Computed values

[r2SCAN+rVV10] cubic V3Sn(100)/rhombohedral Al2O3(01-12) interface: shortest interfacial contact distance = 2.05 Å, interface dipole Δ = 0.79 eV
[r2SCAN+rVV10] cubic Mo(100)/rhombohedral GeTe(11-20) interface: shortest interfacial contact distance = 2.51 Å, interface dipole Δ = -0.67 eV
[r2SCAN+rVV10] orthorhombic VB(111)/orthorhombic BaI2(101) interface: shortest interfacial contact distance = 2.69 Å, interface dipole Δ = 0.42 eV
[r2SCAN+rVV10] orthorhombic ZrSi2(010)/tetragonal ZrO2(001) interface: shortest interfacial contact distance = 2.11 Å, interface dipole Δ = -0.28 eV
[r2SCAN+rVV10] tetragonal LaOCl(001)/SiO2(100) [P41212] interface: shortest interfacial contact distance = 2.06 Å
[r2SCAN+rVV10] hexagonal Ru(10-10)/cubic SrTiO3(100) interface: shortest interfacial contact distance = 2.05 Å, interface dipole Δ = 0.33 eV
[r2SCAN+rVV10] P-6m2 WC(10-10) on I-42m Cu2ZnSiTe4(001): shortest interfacial contact distance = 2.06 Å, interface dipole Δ = 0.98 eV
[r2SCAN+rVV10] cubic YIr2(110)/monoclinic Ba2TiO4(10-1) interface: shortest interfacial contact distance = 2.09 Å, interface dipole Δ = 2.05 eV
[r2SCAN+rVV10] tetragonal IrO2(100)/orthorhombic ZrGeTe4(010) interface: shortest interfacial contact distance = 2.08 Å, interface dipole Δ = 1.58 eV
[r2SCAN+rVV10] orthorhombic V3B4(001)/monoclinic As2Se3(010) interface: shortest interfacial contact distance = 2.27 Å, interface dipole Δ = -0.66 eV
[r2SCAN+rVV10] tetragonal Y2BiO2(101)/monoclinic GdTaO4(001) interface: shortest interfacial contact distance = 1.99 Å, interface dipole Δ = -0.94 eV
[r2SCAN+rVV10] hexagonal ThNi2(10-11)/orthorhombic InS(100) interface: shortest interfacial contact distance = 2.20 Å, interface dipole Δ = -1.92 eV
[r2SCAN+rVV10] cubic LuIr2(111)/cubic MgSe2(100) interface: shortest interfacial contact distance = 2.39 Å, interface dipole Δ = -0.72 eV
[r2SCAN+rVV10] Pm-3m YPd3(110) on P-4m2 InGaAs2(100) [zincblende (110)]: shortest interfacial contact distance = 2.40 Å, interface dipole Δ = -0.26 eV
[r2SCAN+rVV10] tetragonal NbPd3(112)/monoclinic HfS3(001) interface: shortest interfacial contact distance = 2.48 Å, interface dipole Δ = -0.01 eV
[r2SCAN+rVV10] P-3m1 Ag2F(10-10) on C2/c Ta2O5(100): shortest interfacial contact distance = 2.02 Å, interface dipole Δ = -0.33 eV
[r2SCAN+rVV10] cubic HoMg(110)/rhombohedral LaAlO3(11-20) interface: shortest interfacial contact distance = 2.11 Å, interface dipole Δ = 0.94 eV
[r2SCAN+rVV10] orthorhombic WTe2(001)/tetragonal PbF4(001) interface: shortest interfacial contact distance = 2.78 Å, interface dipole Δ = -3.72 eV
[r2SCAN+rVV10] tetragonal HfSiS(001)/orthorhombic Cu2ZnSiS4(010) interface: shortest interfacial contact distance = 2.32 Å, interface dipole Δ = 0.15 eV
[r2SCAN+rVV10] hexagonal Re(0001)/monoclinic ZnWO4(010) interface: shortest interfacial contact distance = 2.13 Å, interface dipole Δ = 0.71 eV
[r2SCAN+rVV10] cubic SrPd2(111)/rhombohedral ZnGeO3(0001) interface: shortest interfacial contact distance = 2.47 Å, interface dipole Δ = -1.41 eV
[r2SCAN+rVV10] orthorhombic Co2Si(100)/cubic C(100) interface: shortest interfacial contact distance = 1.89 Å, interface dipole Δ = -1.36 eV
[r2SCAN+rVV10] P63/mmc Ti2AlC(0001) on P4/nmm BaHCl(001): shortest interfacial contact distance = 2.45 Å, interface dipole Δ = 2.28 eV
[r2SCAN+rVV10] orthorhombic Ti6Ge5(011)/rhombohedral KTbS2(10-14) interface: shortest interfacial contact distance = 2.44 Å, interface dipole Δ = 1.05 eV
[r2SCAN+rVV10] orthorhombic ZrGe(001)/tetragonal AgGaTe2(110) interface: shortest interfacial contact distance = 2.62 Å, interface dipole Δ = -0.63 eV
[r2SCAN+rVV10] P63/mmc Ti2AlC(0001) on Fd-3m MgRh2O4(111): shortest interfacial contact distance = 1.95 Å, interface dipole Δ = 2.65 eV
[r2SCAN+rVV10] cubic VRh3(100)/trigonal Si3N4(10-10) interface: shortest interfacial contact distance = 1.84 Å, interface dipole Δ = -1.26 eV
[r2SCAN+rVV10] P42/mnm RuO2(101) on P63/mmc CaIn2P2(0001): shortest interfacial contact distance = 2.09 Å, interface dipole Δ = 0.83 eV
[r2SCAN+rVV10] hexagonal LaGa2(10-11)/tetragonal MgSiAs2(100) interface: shortest interfacial contact distance = 2.42 Å, interface dipole Δ = -0.80 eV
[r2SCAN+rVV10] tetragonal CoSn2(101)/cubic NbRuSb(110) interface: shortest interfacial contact distance = 2.51 Å, interface dipole Δ = 0.59 eV
[r2SCAN+rVV10] Pnma Pt2Ge3(100) on P42/mnm NiF2(110): shortest interfacial contact distance = 2.10 Å, interface dipole Δ = -1.13 eV
[r2SCAN+rVV10] cubic Pt(110)/cubic GaP(110) interface: shortest interfacial contact distance = 2.22 Å, interface dipole Δ = 0.80 eV